near-interface oxygen vacancy in a-HfO$_{2}$/a-InGaZn$_{4}$O$_{7}$, 1.8 Å from interface 2 in a-HfO$_{2}$, coordinated by 3 Hf | TASK (remark: one site in one model; shallow levels aren't counted; the defect moves or rebonds away from this site; a lower structure may be missing) | charge state stable throughout the band gap of amorphous InGaZn$_{4}$O$_{7}$: 2 e